DFT results

1. ZrPtGe (zirconium platinum germanide) (space group F-43m, cubic): PET-OMat-S (machine-learned potential) lowest optical phonon at the zone centre (negative if imaginary) 167.3 cm⁻¹
2. In5AlP6 (indium aluminum phosphide) (space group P-4m2, tetragonal): HSE06@PBE calculated smallest direct gap 1.677 eV
3. AuCNS (space group P63mc, hexagonal): PBE energy of formation 0.42 eV per atom
4. MnFe2CoGe2 (manganese iron cobalt germanide) (space group P3m1, trigonal): LAK (remark: doubtful: it includes the strain energy of another functional's geometry) energy of formation 0.21 eV per atom